compound; space group; theory; Eg (r2SCAN, no SOC) [eV]
monoclinic FrK₅Cl₆; C2/m; r2SCAN; 5.56